DFT results

## Y-doped Σ9 (114)[1-10] symmetric tilt grain boundary in bcc Mo, 1 solute atom per 0.84 nm²
r²SCAN results
remark: not checked against measurements
free-surface segregation energy from a substitutional site in bulk Mo (negative if bound) (solute at its most stable site on either fracture surface): -3.36 eV

## Na at the coincidence interface of Mo(001) with TiN(001), one solute atom per 0.79 nm², matched at 8:9 surface cells, rotated by 45°, TiN strained by -0.7% and -0.7%
r²SCAN results
remark: not checked against measurements; an idealized interface, with no sites tried inside the TiN
free-surface segregation energy from a substitutional site in bulk Mo (negative if bound) (solute on the TiN fracture surface): -2.73 eV